Calculated properties

Compound & Symmetry & System & Method & Remark & Result \\
\hline
short-circuited Mo(110)/wurtzite Al$_{0.67}$Sc$_{0.33}$N(0001)/Mo(110) capacitor & - & 8 cation planes thick, ordered alloy with zigzag chains of the rarer cation, bcc Mo strained to fit the film, abrupt single-domain model, with Al in place of the metal of the electrode's first plane at its top interface, polarized toward the top interface & r2SCAN+rVV10 & not checked against measurements & bulk ⟨Δz⟩ (mean out-of-plane polar cation–anion offset) 0.50 angstrom \\
α-Ga$_{2}$O$_{3}$ in space group R-3c with Cl on 1.04% of its O sites, N(Cl) = 6.5×10²⁰ cm⁻³ & - & regularly spaced neutral dopants, constrained to the pristine r2SCAN cell, no SO coupling & TASK on r2SCAN geometries & not checked against measurements & zone-folding-corrected Fermi velocity ratio v$_{F}$(doped)/v$_{F}$(undoped band) 1; unfolded-band spectral weight at k$_{F}$ 99 %; chlorine admixture in the band at the Fermi energy 0.5 %; Fermi-surface band character from the original atom on the dopant site, before substitution 0.5 % \\
CuH adsorbed on η2-CuAl(001) terminated by Al and Cu (axes b < c < a) & - & - & rev-vdW-DF2 & - & net QTAIM charge on the adsorbate -1.00 e; Δφ on adsorption at 1.23 nm² per adsorbate 0.19 eV; highest-frequency harmonic mode of the adsorbate 1382 1/cm \\
Os & P6$_{3}$/mmc, no. 194 & vacancy-mediated Nb diffusion, substitutional on the Os site, paired with V_Os & RPBE on r2SCAN geometries & the same calculation in r2SCAN missed its lab check on differences between solutes & intrinsic diffusion activation energy (equilibrium vacancies) 5.88 eV; activation energy of diffusion at a fixed vacancy concentration 2.81 eV \\
perovskite-type BaTiO$_{3}$ in which sodium replaces 4 of the barium atoms and tantalum replaces 4 of the titanium atoms in 8 formula units & - & one SQS realization, σ = 0, space group Cc & HSE06 on r2SCAN+rVV10 geometries & not checked against measurements & calculated band gap 3.49 eV \\
Al single atom on free-standing 1L h-BN with a four-atom vacancy cluster (one N plus three neighbours) terminated by 6 H, one per rim atom & - & where the atom settles on the sheet & r2SCAN+rVV10 & - & shortest aluminum–hydrogen distance 2.68 angstrom \\
gaseous ZnMe(tBu) & - & name: (tert-butyl)(methyl)zinc & G0W0@ωB97X-D3(BJ)//ωB97X-D3(BJ) & not checked against measurements & binding energy of occupied level 14, counted from the highest, with levels of like energy grouped 24.8 eV \\
monoclinic HfO$_{2}$ & P2$_{1}$/c, no. 14 & defect pair of a substitutional Ti impurity at the Hf site and N in an interstitial position ($\mathrm{Ti_{Hf}}$–$\mathrm{N_{i}}$), charge state +1 & r2SCAN & - & Bader charge of one Hf atom 3.1 Å from the defect center 2.65 e; Bader charge of one O atom 3.1 Å from the defect center -1.28 e; Bader charge of one O atom 3.2 Å from the defect center -1.27 e; Bader charge of one Hf atom 3.3 Å from the defect center 2.65 e; Bader charge of one O atom 3.5 Å from the defect center -1.35 e; Bader charge of one Hf atom 3.5 Å from the defect center 2.65 e \\
polar orthorhombic Hf$_{0.5}$Zr$_{0.5}$O$_{2}$ (space group 29) with cation-site Er at 6.25% and compensating O vacancies on 1.56% of the O sublattice & - & ε = +2% (biaxial), (001) film, Hf$_{15}$Zr$_{15}$Er$_{2}$O$_{63}$ SQS supercell, uniform P reversal, oxygen moving across the cation planes via a Pbcm structure & r2SCAN+rVV10 & 4f levels left out & volume per cation at the transition state 33.68 Å3; calculated band gap (at the transition state) 3.53 eV \\
gaseous SbMe2(NEt2) & - & name: (diethylamido)dimethylantimony & G0W0@ωB97X-D3(BJ)//ωB97X-D3(BJ) & not checked against measurements & binding energy of occupied level 14, counted from the highest, with levels of like energy grouped 17.1 eV; binding energy of occupied level 15, counted from the highest, with levels of like energy grouped 18.9 eV; binding energy of occupied level 16, counted from the highest, with levels of like energy grouped 20.6 eV; binding energy of occupied level 17, counted from the highest, with levels of like energy grouped 21.9 eV; binding energy of occupied level 18, counted from the highest, with levels of like energy grouped 22.5 eV; binding energy of occupied level 19, counted from the highest, with levels of like energy grouped 22.8 eV \\
hydroxylated m-ZrO$_{2}$(-111) with 2.3 terminal OH, 2.3 bridging OH and 2.3 H$_{2}$O per nm² & - & reaction O-H* + WF6 → O-WF5* + HF (first ligand exchange), A$_{cell}$ = 1.33 nm² & r2SCAN+rVV10 & not checked against measurements & binding energy of the reactant to the surface (negative if bound) -2.03 eV; final-state energy with the by-product desorbed, referenced to the isolated reactants -1.48 eV; reaction energy ΔE at the best site sampled, with reactants and products at infinite separation -1.59 eV; reaction energy ΔE$_{r}$ before product desorption, referenced to the separated reactants -2.10 eV; gaseous product desorption energy 0.62 eV \\
diffusion of the N vacancy along the Σ17 (410)[001] symmetric tilt grain boundary in rock-salt TiN & - & - & PBEsol & not checked against measurements & migration energy barrier in the [001] direction 1.83 eV; migration energy barrier in the [1-40] direction 2.67 eV; minimum migration barrier over directions, relative to the bulk value -1.88 eV; migration barrier in the easiest direction minus the bulk's, plus the segregation energy -1.75 eV \\